Simulation summary

HSE06 predicts that Zn substituting for Ag in Cs4AgI3 [Cmmm] (1 in 4) has a unit-cell parameter a of 11.04 Å, a unit cell dimension b of 15.62 Å, a c of 5.571 Å, an average nearest-neighbor distance at the 6-coordinate dopant site of 4.012 Å and a volumetric strain based on volume per atom of 0.401 %.

r2SCAN+SOC predicts that substitutional tantalum on the aluminum site in tetragonal Al1 Pt3 [No. 140] (substituted fraction x = 1/8) (remark: doubtful: it includes the strain energy of another functional's geometry) has a substitution energy of -0.54 eV.

HSE06 predicts that cubic F3 Pb1 [No. 225] has a theoretical minimum vertical band gap of 4.194 eV.

PBEsol predicts that a neutral interstitial nitrogen atom in orthorhombic Nb1 Ru6 Ti5 [No. 71] (pure-element reservoirs, 24-atom supercell) has an E_form of -0.51 eV.

r2SCAN+rVV10 predicts that substitutional oxygen on the nitrogen site (site 4 of 5) in monoclinic ordered Ta0.2Nb0.8N [No. 8] (20% O doping) has a mean density of states in a window of roughly ±0.4 eV centred on EF of 0.313 states/eV per atom.

HSE12 predicts that substitutional tantalum on the vanadium site in Cu3Au-type VIr3 (substituted fraction x = 1/8) has a mean density of states in a window of roughly ±0.4 eV centred on EF of 0.293 states/eV per atom.

PBEsol gives the (001) surface of ScBiO4 [P2/c] (5.3 Å film) an ionisation energy of 7.06 eV.

rVV10 predicts that Ge4Sb4S5Te5 [Cm] has a compression modulus of 32 GPa.

rev-vdW-DF2 predicts that substitutional cadmium on the tungsten site in monoclinic WB (tungsten monoboride) [No. 15] (substituted fraction x = 1/14) (remark: doubtful: it includes the strain energy of another functional's geometry) has a substitution energy of 3.58 eV.

vdW-DF2 predicts that the (010) surface plane of orthorhombic Al6 Co5 Cu1 [No. 65] (slab thickness = 6.1 Å) has a largest single-site spin moment (m_max) of 0.000 μ_B.

PBEsol gives the (100) surface plane of tetragonal Cu1 Ga4 Rh3 [No. 139] (slab thickness = 10.1 Å) a mean nearest-neighbour (NN) spacing of 2.526 Å, a distance between the top and bottom atomic planes of the slab of 8.503 Å and a shortest interatomic distance of 2.471 Å.

PBEsol gives monoclinic Ag1 Al1 S1 Se1 [No. 9] a CBM effective mass of 0.16 m_0.

r2SCAN gives a neutral indium antisite on the zinc site in tetragonal In2 Ni1 Rh4 Zn1 [No. 123] (supercell of 32 atoms) a mean density of states in a window of roughly ±0.4 eV centred on EF of 0.454 states/eV per atom, a DOS spin polarization near EF of -34.04 %, a cell spin magnetic moment of 7.681 μ_B and a largest single-site spin moment (m_max) of 1.137 μ_B.

PBEsol predicts that monoclinic ordered LiHf1.5Zr0.5N3 [No. 8] (remark: doubtful: it relaxed to a cell whose proportions differ from the given one's by over 8%) has a volume of 11.5 Å^3/atom.

r2SCAN predicts that Sn substituting for In in Sr2MgIn2 [P4/mbm] (1 in 12) has a substitution energy of -0.51 eV.

r2SCAN gives the (100) surface plane of monoclinic Co1 Si2 Ta2 [No. 12] (slab thickness = 16.8 Å) an E_surf of 2.66 J/m².

r2SCAN gives a neutral Cl vacancy (site 2 of 2) in Fr2AsCl5 [I4mm] (32-atom cell) an average outward displacement of the defect's nearest neighbors of -0.208 Å and a displacement d_max of the most displaced host atom of 0.314 Å.

PBEsol gives the (100) surface plane of tetragonal Ir1 Pd3 Pt4 [No. 139] (slab thickness = 3.9 Å) a workfunction of 5.56 eV.

r2SCAN+rVV10 gives the (11-20) surface plane of rhombohedral Ni4 Pd1 Pt2 [No. 160] (slab thickness = 4.0 Å) a net magnetization of 0.76 μB per atom.

LDA gives a (110) film of Au2Al (about 10 Å thick, with Ag for the outermost Au) a theoretical band gap of 0.00 eV.

HISS predicts that the (001) surface of TaRh2 [Cmcm] (7.8 Å film) has a mean density of states in a window of roughly ±0.2 eV centred on EF of 0.490 states/eV per atom.

PBEsol gives Ta5Nb4 [Fmmm] a volume of 17.6 Å^3/atom.

rev-vdW-DF2 predicts that orthorhombic ordered Ga0.5Al0.5Sb [No. 31] has a CBM effective mass of 0.14 m_0.

MS0 gives Sr2CdPAs [Cmc21] a CBM effective mass of 0.17 m_0.

When undoped Ga2S3 (α) is measured, the optical gap is 3.42 eV (77 K). GAM predicts that Sb substituting for S (site 1 of 3) in hexagonal Ga2S3 [P61] (1 in 18) has a theoretical largest energy gap near the Fermi level of 1.140 eV and a theoretical occupied-unoccupied gap of 0.000 eV.

r2SCAN+D3(BJ) predicts that substitutional bismuth on the selenium site (site 2 of 2) in orthorhombic ordered Cd0.5Zn0.5S0.25Se0.75 [No. 38] (substituted fraction x = 1/12) has a cell spin magnetic moment of 1 μ_B and a largest single-site spin moment (m_max) of 0.242 μ_B.

rVV10 predicts that 2H-stannic sulfide has a volume of 23.6 Å^3/atom.

WC gives orthorhombic Co1 La12 Pt11 Sc6 [No. 38] a mean density of states in a window of roughly ±0.4 eV centred on EF of 1.030 states/eV per atom.

PBEsol gives a neutral Al vacancy (site 3 of 4) in Al6As5Sb [Pmm2] (72-atom cell, from the pure elements) (remark: doubtful) an E_form of 3.78 eV.

r2SCAN+D3(BJ)-ATM gives substitutional copper on the calcium site (site 3 of 3) in breyite (monocalcium silicate) (substituted fraction x = 1/6) a cell spin magnetic moment of 1 μ_B and a largest single-site spin moment (m_max) of 0.670 μ_B.

rVV10 predicts that a neutral tellurium-site vacancy (site 2 of 8) in triclinic Mo2 Te8 Ti1 W1 [No. 1] (pure-element reservoirs, 24-atom supercell) (remark: doubtful: it relaxed to a cell whose proportions differ from the given one's by over 8%) has an E_form of 1.44 eV.

PET-MAD-S 1.6 (machine-learned potential) gives triclinic As4 Mo1 Nb2 Ta1 [No. 1] an aggregate shear-wave velocity VS of 3.160 km/s and an elastic-constant Debye temperature TD of 405.3 K.